When RuCl4* + SiH3* → RuCl3* + SiH3Cl* on Ru(0001) is calculated with optB88-vdW//rev-vdW-DF2 (remark: the same calculation in rev-vdW-DF2 missed its lab check; only an estimate, as no saddle converged; a reactant or product has no intact minimum; further bonds break past the saddle), the E_TS − E_IS, with the reactants adsorbed separately as the initial state is 1.28 eV.

We ran r²SCAN on a defect pair of substitutional P on the Si site and substitutional C on the Si site in beta-Si3N4 (charge state +1) and found that its net Bader charge of one nitrogen atom located 1.2 Å from the centre of the defect is -2.13 e, its net Bader charge of one nitrogen atom located 1.8 Å from the centre of the defect is -1.85 e, its mean Bader charge on the 2 N atoms in the lower-valued of 2 groups at 2.5 Å from the defect centre is -2.24 e, its average Bader charge of 2 N atoms 2.5 Å from the defect center (higher-valued of 2 types at that distance) is -1.81 e, its mean Bader charge on 2 Si atoms at 3.0 Å from the defect centre is 3.08 e and its mean Bader charge on 2 Si atoms at 3.1 Å from the defect centre is 3.07 e.

When one CH4 molecule in densified glassy SiO2 (at the migration bottleneck of one glass model, inside a ring with 8 Si and 8 O members, centred 1.65 Å from the nearest atom before gas insertion, tightest contact 1.94 Å from guest H to host O) is calculated with transition-state theory on r2SCAN+rVV10 (remark: not checked against measurements; the glass is a bond-switching model; uncertain by an order of magnitude or more; a real film may be far more permeable), the log10 permeability coefficient (mol m⁻¹ s⁻¹ Pa⁻¹) for that cell at 25 °C, dilute gas is -60.2, the log10 permeability coefficient (mol m⁻¹ s⁻¹ Pa⁻¹) for that cell at 200 °C, dilute gas is -43.8, the log10 permeability coefficient (mol m⁻¹ s⁻¹ Pa⁻¹) for that cell at 400 °C, dilute gas is -35.4 and the log10 permeability coefficient (mol m⁻¹ s⁻¹ Pa⁻¹) for that cell at 900 °C, dilute gas is -26.8.

We ran transition-state theory on rev-vdW-DF2//r2SCAN+rVV10 on the reaction Hhfac → hfac* + H* (by O-H scission; Hhfac = hexafluoroacetylacetone (enol)) on bare Mo(110) (1.12 nm² cell, gas at 10 Pa) (remark: this method missed its lab check on sticking probabilities; a lower path may exist; with estimated vibrations) and found that its lg(r_net / s⁻¹) per site, competing pathways excluded, T = 150 °C is 4.2, its lg(r_net / s⁻¹) per site, competing pathways excluded, T = 250 °C is 4.2, its lg(r_net / s⁻¹) per site, competing pathways excluded, T = 350 °C is 4.2 and its lg(r_net / s⁻¹) per site, competing pathways excluded, T = 450 °C is 4.1.

When the oxidation reaction between aqueous ethaneperoxoic acid and the silicon-germanium bond of Si(OSiH3)2(GeH3)-GeH3 (cluster representation of SiGe with its native oxide on top) (reactants plus 3 explicit H2O, etchant conc. 1 M, multistep oxidative route) is calculated with PBE0-D3(BJ)/SMD//B3LYP-D4 (remark: this method missed its lab check; in ωB97M-V/SMD it lies below a neighboring minimum, so is no barrier from that side), the free energy of TS1 (Si–O formation with H transfer) relative to the isolated reactants at 25 °C is 63.7 kJ/mol.

When the reaction TiBr* → Ti* + Br* on Si-terminated TiSi(210) (axes b < c < a) is calculated with harmonic transition-state theory on r2SCAN+rVV10//rev-vdW-DF2 (remark: the same calculation in rev-vdW-DF2 missed its lab check on barriers), the log10(k_f/s⁻¹) at 200 °C is -0.4, the log10(k_f/s⁻¹) at 300 °C is 1.8, the log10(k_f/s⁻¹) at 400 °C is 3.4 and the log10 of the site-normalized backward rate constant in s⁻¹ at unit coverages, 300 °C is 11.8.

We ran a collision-limit estimate on PBE0-D3(BJ) on the gas-phase reaction CuCp(SMe2) → CuCp + Me2S (remark: not checked against measurements) and found that its log10 k_∞ (s⁻¹), upper bound, 200 °C is -0.7, its log10 k_∞ (s⁻¹), upper bound, 300 °C is 2.4 and its log10 k_∞ (s⁻¹), upper bound, 400 °C is 4.7.

When monoclinic Hf0.5Zr0.5O2, space group P21/c, doped with scandium (12.5% of cation sites) and containing 3.12% compensating oxygen vacancies (+2% biaxial strain relative to the polar phase's (001) plane, lowest-energy orientation for this phase, one Hf14Zr14Sc4O62 SQS cell) is calculated with r2SCAN+rVV10, the Sc effective coordination number is 6.1, the average bond distance of Sc to its bonded neighbors is 2.120 Å, the Hf effective coordination number is 6.5, the average bond distance of Hf to its bonded neighbors is 2.118 Å, the Zr effective coordination number is 6.5 and the average bond distance of Zr to its bonded neighbors is 2.134 Å.

When an O atom (neighbours Ga at 1.83 Å (which has 4 O), Zn at 2.02 Å (4 O), In at 2.08 Å (5 O); 2.63 Å from the defect) at interstitial H (charge -1; as H on metal; nearest metals Ga at 1.5 Å, Ga at 2.8 Å, Zn at 3.0 Å, Ga at 3.1 Å and Zn at 3.7 Å) in underdense amorphous InGaZnO4 of density 5.24 g/cm³ is calculated with r²SCAN (remark: not checked against measurements; a learned potential made the glass; usually not the lowest form at this charge; without the cell's charged background, about 0.2 eV higher per unit of positive charge; with the core hole its sign may differ), the initial-state O 1s binding energy relative to the average for oxygen in the defect-free film is -0.48 eV and the ΔE_B(O 1s, initial state) with respect to the same site in the defect-free cell is -0.80 eV.

When N on O's site in amorphous In-Ga oxide (In:Ga = 3:1) (at an O site originally bonded to In at 2.13 Å, In at 2.21 Å, In at 2.31 Å, In at 2.64 Å) is calculated with HISS (remark: a learned potential made the glass; not checked against measurements, and a related check on crystals missed; a single hole may be bound too weakly; one site in one model), the trap depth E_c − E_t (+1/0) is 1.42 eV, the trap depth E_c − E_t (0/−1) is 0.44 eV, the trap level E_t − E_v (+1/0) is 1.80 eV and the trap level E_t − E_v (0/−1) is 2.79 eV.

We ran r2SCAN-D4//ωB97X-D3(BJ) on the gas-phase dissociative electron attachment e⁻ + SnCl2(NH2) → SnCl(NH2) + Cl⁻ (remark: not checked against measurements) and found that its E_th (thermochemical, 0 K) is -1.44 eV.

We ran rev-vdW-DF2 on r2SCAN+rVV10 geometries on lone aluminum atom on a free-standing one-layer 1H-MoS2 membrane with one vacant S column (two S atoms missing) (remark: the same calculation in r2SCAN+rVV10 missed its lab check) and found that its maximum binding energy over all sites, relative to the free atom (positive = bound) is 2.22 eV, its transition-state energy for penetration relative to the free atom is 0.18 eV, its energy of the lowest-energy site referenced to the adatom on the pristine sheet is -0.72 eV and its energy relative to an adatom on the pristine sheet at the transition state for passing through is 1.67 eV.

We ran HSE06 (partly with r2SCAN force constants) + T-matrix and Boltzmann transport on substitutional Ta on the Ga site in cubic GaAs (neutral defect with 2 unpaired electrons, concentration 1 × 10²⁰ cm⁻³) (remark: the same calculation in r2SCAN missed its lab check; leaves out scattering by the defect's spin or reorientation; from a small supercell, whose images affect the defect strongly) and found that its lattice contribution to thermal conductivity at 300 K including boundary scattering with L_b = 20 nm is 5.93 W/m-K, its lattice contribution to thermal conductivity at 300 K including boundary scattering with L_b = 100 nm is 11.5 W/m-K and its lattice contribution to thermal conductivity at 300 K including boundary scattering with L_b = 1000 nm is 19.0 W/m-K.

We ran HSE06 ΔSCF on a Si atom (bonded to 1 N at 1.61 Å and 3 O at 1.62 to 1.83 Å; 1.7 Å from the defect's centre; 1.5 Å into the amorphous SiO2 from the interface) at an O vacancy (charge 0; 1.4 Å into the amorphous SiO2 from the interface) in a stack of SiO2-on-Si3N4 structure (remark: atoms' shifts narrowly missed their lab check; one small model of the interface; atoms move off their sites; the frozen core made Si's shifts 12% too large in test molecules; includes this model's interface dipole) and found that its Si 2p XPS peak shift toward higher binding energy from the average position inside the amorphous Si3N4 before the defect is introduced is 0.79 eV.

We ran BEEF-vdW on rescaled rev-vdW-DF2 geometries on S* on Cu(110) (most favorable site, 1.8 S atoms nm⁻²) (remark: the same calculation in rev-vdW-DF2 missed its lab check on pure metals) and found that its adsorption energy E_ad of sulfur with μ_S = E(H2S) − E(H2) (gas-phase molecules, E_ad < 0 exothermic) is -1.41 eV.

When a free pair of neutral chlorine and cadmium atoms (lowest electronic state found, relative to the separated-atom limit) is calculated with scalar-relativistic LDA (remark: not checked against measurements), the interatomic potential at 1.3 Å is 32.07 eV, the interatomic potential at 1.4 Å is 20.32 eV, the interatomic potential at 1.5 Å is 12.32 eV, the interatomic potential at 1.6 Å is 6.906 eV, the interatomic potential at 1.8 Å is 0.918 eV and the interatomic potential at 2 Å is -1.523 eV.